DFT results

| Crystal | Space group | Theory | Remark | Result |
|---|---|---|---|---|
| Ti4MnPd3 | P4/mmm | r2SCAN meta-GGA | the magnetic order is undecided | total magnetic moment per atom 0.00 Bohr magnetons per atom |
| orthorhombic Ba2Ag3Hg2 | No. 63 | r2SCAN meta-GGA | - | transport spin polarization (negative if minority spins dominate) 0.00 %; smallest principal value of the plasma frequency tensor 2.70 eV; free-carrier plasma frequency along the direction where it is highest 3.73 eV; electron mean free path–resistivity product λρ_0 24.9 10⁻¹⁶ Ω m²; ρλ along the best axis 18.9 10⁻¹⁶ Ω m²; ρλ along the worst axis 35.5 10⁻¹⁶ Ω m² |
| rhombohedral AgIn3 | No. 166 | r2SCAN, from the Fermi surface | - | mean plasma energy ħω_p 7.85 eV |
| orthorhombic KMnBr3 | No. 62 | r2SCAN+U+rVV10 | - | shear modulus μ 13 GPa; E 33 GPa |